Simulation summary

r2SCAN run on AgRuO4 (P-1, triclinic) finished: Ag 4d orbital occupancy per atom = 9.6, occupied Ag 4d band center relative to the valence band maximum = -2.59 eV, Ru 4d orbital occupancy per atom = 5.6, occupied Ru 4d band center relative to the valence band maximum = -4.72 eV, O 2p orbital occupancy per atom = 4.6, occupied O 2p band center relative to the valence band maximum = -4.38 eV
r2SCAN run on La2Pd2Al (C2/c, monoclinic) finished: La 5d orbital occupancy per atom = 2.1, band center ε_5d − EF of occupied La states = -2.18 eV, La 4f orbital occupancy per atom = 0.2, band center ε_4f − EF of occupied La states = -1.96 eV, Pd 4d orbital occupancy per atom = 9.2, band center ε_4d − EF of occupied Pd states = -3.50 eV